single Pt adatom at a close-packed step on the Ag(100) surface
functional: r2SCAN+rVV10
remark: this method missed its lab check on metal adatoms; one such structure, met by chance
adsorption energy referenced to the free atom, for the incorporated or reconstructed state: -5.583 eV

a Ge dangling bond (backed by three Ge) near the interface of Al2O3 on Ge(001), 0.6 Å into the Ge from interface 2, the lower (001) face of Ge against Al2O3, total charge 0, reaction: Ge• + H2 → Ge-H + H
functional: LC-ωPBE
remark: one path at one site in one model; an end point may not be fully relaxed; not checked against measurements
total-energy change from separated reactants to separated products: 1.28 eV

H-terminated Ge(110) (one H per surface Ge atom), etch step (*Ge)(*GeH)2Ge• + C2F6(g) → (*Ge)(*GeH)2GeF + CF3(CF2)(g) (the dangling bond taking F from C2F6), cell area 1.36 nm²
functional: RPBE//r2SCAN+rVV10
remark: r2SCAN+rVV10 missed its lab check on barriers; semilocal DFT tends to lower or remove radicals' barriers
forward barrier from the adsorbed state: 1.19 eV
barrier height relative to the separated reactants: 1.29 eV
activation energy of the reverse reaction starting from the adsorbed products: 0.75 eV
max(E_later − E_earlier) over all pairs of states on the reaction pathway, desorption included: 1.29 eV

aminated monoclinic HfO2(001), with 3.8 bridging NH2 and 3.8 bridging OH per nm², then modified (added HCl: 1.9 per nm²), recoil ejection of HfCl from the surface, HfCl (bridging ligands included) given a 25.11 eV kick normal to and out of the surface, 6 Hf-O and 1 Cl-Hf bonds to the surface, Hf lying 3.18 Å below the top atom, 1.06 nm² lateral cell, 0 K, one MD run
functional: r2SCAN molecular dynamics
remark: may be off, as the trajectory didn't conserve energy well
ΔE_pot(t = 11.8 fs): 2.36 eV
ΔE_pot(t = 22.3 fs): 4.51 eV
ΔE_pot(t = 35.8 fs): 6.57 eV
ΔE_pot(t = 49.3 fs): 8.68 eV
ΔE_pot(t = 64.3 fs): 10.74 eV
ΔE_pot(t = 82.3 fs): 12.01 eV

c-indium(III) oxide, substitutional boron on the indium site, In site with C2 symmetry, +2 charge state, B off-center, free-carrier scattering neglected, defect concentration 1×10²⁰ cm⁻³
functional: r2SCAN + T-matrix and Boltzmann transport
remark: this method missed its lab check on dopants that give free carriers
κ_lat at 300 K with the defects modeled as pure mass disorder: 12.8 W/m-K

PtSSe/PtSe₂ heterobilayer (PtSSe on top, ordered S-Pt-Se from the bottom) under interlayer sliding from AbC AcB to AbC BaC stacking, registry given bottom first, anions in caps, strained to a shared lattice constant a
functional: optB86b-vdW
remark: not checked against measurements
unit-cell parameter: 3.666 Å
change in the electrostatic potential step (top vacuum minus bottom vacuum): -180.1 mV
switchable 2D polarization (half the absolute change in out-of-plane dipole moment per unit area): 0.797 pC/m

indium(III) phosphide, phosphorus–carbon complex (P_In–C_P), charge -1, C3v symmetry, local vibrational mode: the 3rd highest of 6, 2-fold degenerate, in a phonon gap
functional: r²SCAN
remark: its lab check passed, but had no case like this
harmonic frequency: 253 1/cm
harmonic frequency calculated in the 64-atom host supercell with one k-point: 254 1/cm
ω_harm (¹²C → ¹³C at the defect's C): 252 1/cm

gas-phase dissociative electron attachment e⁻ + Sc(NMe2)3 → Sc(NMe2)2 + NMe2⁻
functional: PBE0-D3(BJ)//ωB97X-D3(BJ)
remark: not checked against measurements
thermodynamic threshold (T = 0 K): 3.17 eV

interstitial H near the interface of HfO2/SiO2 on Si(001), 1.4 Å into the amorphous SiO2 from interface 1, the upper (001) face of Si against SiO2, bonded to 2 Si at charge +1, bonded to 1 Si at charge -1
functional: TASK
remark: one site in one model; its rebonding leaves an atom further out short of a bond; its depth differs with its charge; the same calculation in HSE06 missed its lab check
U_eff (q = 0): 0.53 eV

zinc-blende ZnS (F4̄3m), substitutional iridium on the zinc site
functional: DD-RSH-CAM
remark: spin-orbit coupling matters here, and is left out; less sure for a partly filled d or f shell
E(+2/+1) - E_VBM: 0.58 eV
E_CBM - E(+2/+1): 3.51 eV
E(+1/0) - E_VBM: 1.18 eV
E_CBM - E(+1/0): 2.92 eV
E(0/-1) - E_VBM: 3.09 eV
E_CBM - E(0/-1): 1.01 eV

hydroxylated monoclinic ZrO₂(1̄11) surface (4.5 bridging OH/nm²), surface O atom (bonded to 3 Zr, and to Si of the adsorbate; 1.1 Å below the adsorbate-free surface's top heavy atom) beside intact adsorbed SiH2(NHtBu)2, at a coverage of 0.75/nm²
functional: r2SCAN on r2SCAN+rVV10 geometries
remark: a bond of the surface opens
Bader effective charge of oxygen in the ground state: -1.51 e
atoms-in-molecules (AIM) charge on O with the core vacancy present and its charge counted: -0.92 e

hafnium mononitride (Fm3̄m), vacancy-assisted tin migration, on the N sublattice, in a pair with one N vacancy
functional: r²SCAN
remark: not checked against measurements
binding energy of the solute–vacancy pair (positive values mean binding): 0.36 eV

zinc-blende Si₀.₅Ge₀.₅, substitutional iron on the silicon site, an ordered alloy, charge -2, spin 2, about Td symmetry, nucleus: Ge with 4 Si at 2.39 to 2.40 Å, 6.06 Å from the atom with the most spin, mean of 12 alike
functional: DD-PBE0 on HSE06 geometries
Voronoi spin population of the atom: 0.017 electrons

bare Co(0001), ordered monolayer of the phosphonic acid C10H6F17O3P (R-PO(OH)2 → RPO3* + H2, R = 1H,1H,2H,2H-perfluorodecyl), 3.17 molecules per nm², 1 per cell
functional: optB88-vdW on rev-vdW-DF2 geometries
remark: not checked against measurements; noisy by about 0.05 eV
work function Φ of the uncoated substrate: 5.24 eV

LaF₃ (0001), reaction La(tfac)* + 2 F* → La vacancy + LaF2(tfac)(g) (tfac = trifluoroacetylacetonate) at a top La atom (originally bonded to 9 F), 1.33 nm² supercell
functional: RPBE//r2SCAN+rVV10
remark: not checked against measurements
desorption energy of the volatile etch product: 2.09 eV

a single Ta adatom on monolayer WSe2 under 1.5% of biaxial tension
functional: GGA-PBEsol
remark: the same calculation in r2SCAN+rVV10 missed its lab check on barriers; a closer site of lower spin may have been missed; the adatom is metastable, as it's lower once it enters or rearranges the surface; it may sink or react before it hops
adatom migration barrier for hopping in the most favourable direction: 0.786 eV

bare Cu(111), band of the skeletal bend at CH bonded to two C and Ru (mixed with the antisymmetric Ru-C stretch of CH bonded to two C and Ru; 2 modes per cell) at the reacting site after the step RuCp2 → Ru(C5H5)* + C5H5*, 0.9 nm² cell
functional: r2SCAN+rVV10
remark: such values missed their lab check in r2SCAN+rVV10; the product may have lower forms
intensity-weighted band center in the harmonic approximation: 565 1/cm
vibrational wavenumber in the harmonic approximation with hydrogen exchanged for deuterium: 499 1/cm

OH adsorbed on Rh(211) precovered with 1.7 hfac per nm², 1.78 nm² cell, hfac: hexafluoroacetylacetonate
functional: r2SCAN+rVV10//rev-vdW-DF2
remark: the same calculation in rev-vdW-DF2 missed its lab check on clean surfaces; the layer has a lower arrangement that the search missed; the search may have missed a lower arrangement of the layer; the slab's lower magnetic state isn't used; the clean surface's cell may differ in width
adsorption energy difference from the bare surface (positive if weaker): 0.00 eV

bare α-Al2O3(1-102), ordered monolayer of the amine C4H11N (R-NH2 → RNH2*, R = butyl), 4.11 molecules per nm², 1 per cell
functional: rev-vdW-DF2
number of gauche defects in the tails: 0 per cell
mean molecule–substrate bond count: 1 per molecule
adsorbate–surface N–Al bond length: 2.02 Å

GaN (P63mc) with Zr on 6.25% of the Ga sites (2.7×10²¹ cm⁻³), periodic array of neutral dopants, at the undoped r2SCAN lattice, no spin-orbit coupling
functional: HSE06 on r2SCAN geometries
remark: not checked against measurements; dopant states pin the Fermi level, so the carrier count is an estimate
Fermi energy measured from the bottom of the conduction band: 1.595 eV

the gas-phase protolysis Pt(CH3)3Cp + CH3CH2OH → Pt(CH3CH2O)(CH3)2Cp + CH4
functional: transition-state theory with Eckart tunneling on ωB97M-V//ωB97X-D3(BJ)
remark: this method missed its lab check on rates
common logarithm of the limiting high-pressure reaction probability per collision at 100 °C: -30.9
common logarithm of the limiting high-pressure reaction probability per collision at 200 °C: -25.8
common logarithm of the limiting high-pressure reaction probability per collision at 300 °C: -22.4
common logarithm of the limiting high-pressure reaction probability per collision at 400 °C: -19.9

uncovered (110) surface of GeO₂ with the rutile structure, ordered monolayer of the carboxylic acid C19H38O2 (R-COOH → RCOO* + H*, R = octadecyl, H* on a surface anion), 2.8 molecules/nm², 1 per cell
functional: rev-vdW-DF2
remark: this kind of calculation missed its lab check; sensitive to the slab's thickness; such tilts were far too large
chain tilt θt away from the perpendicular to the surface: 62 °

the reaction CH2C(O)O* → CHC(O)O* + H* on Pt(111)
functional: r2SCAN+rVV10//rev-vdW-DF2
remark: not checked against measurements
reaction energy at infinite separation of the adsorbed species: 0.01 eV

O-covered W(110) (0.50 ML, threefold sites, 2×1), N atom (in C2H6N; bonded to 2 C, and to 2 W of the surface) of the adsorbed product of the step Hf(NMe2)4 → Hf(NMe2)3* + NMe2*, at a coverage of 0.88/nm²
functional: r2SCAN+rVV10
remark: the product may have lower forms
d_min(N–C): 1.46 Å
length of the longest nitrogen–carbon bond: 1.48 Å
length of the shortest bond from nitrogen to surface tungsten: 2.15 Å
largest N(adsorbate)–W(surface) bond distance: 2.23 Å
height above the topmost non-hydrogen atom of the adsorbate-free surface: 0.7 Å